Simulation summary

[r²SCAN+rVV10] Mg3Ga2Se6 [No. 146], absolute temperature 300 K: median mean free path Λ of thermal energy carriers = 82 nm, median v_g (heat carriers) = 1.8 km s⁻¹, median phonon lifetime (heat-carrying modes) = 40 ps
[r2SCAN] YCo4B4 [No. 137]: first moment of the normalized yttrium partial phonon density of states = 177 cm^-1, first moment of the normalized cobalt partial phonon density of states = 238 cm^-1, first moment of the normalized boron partial phonon density of states = 515 cm^-1
[r2SCAN] TlCuHfS3 [No. 63], absolute temperature 300 K: median mean free path Λ of thermal energy carriers = 6.2 nm, median v_g (heat carriers) = 1.9 km s⁻¹, median phonon lifetime (heat-carrying modes) = 2.9 ps
[HSE06] Mg(HSeO3)2 [No. 14]: electronic part of the relative permittivity (ε_el) = 2.83, refractive index n = 1.68, birefringence δ = 0.076, R (below E_g) = 0.065, electronic polarizability = 12.0 Å³ per formula unit
[r2SCAN] Al2SiS [No. 122] (remark: signs depend on the cell's orientation): piezoelectric tensor component e14 = 0.18 C m⁻², piezoelectric tensor component e36 = 0.12 C m⁻²
[r2SCAN] ordered CdTe0.875Se0.125 [No. 216]: rate of change of band-gap energy with temperature at 300 K = -0.29 meV/K, ΔE_g(ZPR) = -46 meV, band gap renormalization at 300 K = -114 meV, temperature-induced bandgap shift from 0 K to 300 K = -68 meV, average electronic permittivity ε_el = 7.40
[r²SCAN+U] Sr3PbNiO6 [No. 167]: rms thermal displacement of Sr atoms parallel to c at 298 K = 0.080 Å, √⟨u_⊥c²⟩ of Sr at 298 K = 0.075 Å, rms thermal displacement of Pb atoms parallel to c at 298 K = 0.056 Å, √⟨u_⊥c²⟩ of Pb at 298 K = 0.067 Å, rms thermal displacement of Ni atoms parallel to c at 298 K = 0.059 Å, √⟨u_⊥c²⟩ of Ni at 298 K = 0.070 Å
[r²SCAN + SOC] CaRh2B2 [No. 70] (remark: The undoped crystal's own electrons and holes change the coefficient by 10 μV/K or more up to 10²¹ per cm³ at 300 K, up to 10²¹ at 600 K and up to 10²¹ at 900 K, and the second set's often at heavier doping and lower temperature too. Those values hang on the overlap, and on giving electrons and holes the same relaxation time. r2SCAN can close a real gap. HSE06 gives these bands no gap): intrinsic Seebeck coefficient at 300 K with DOS scattering = 5 μV K⁻¹, intrinsic Seebeck coefficient at 600 K with DOS scattering = 12 μV K⁻¹, intrinsic Seebeck coefficient at 900 K with DOS scattering = 20 μV K⁻¹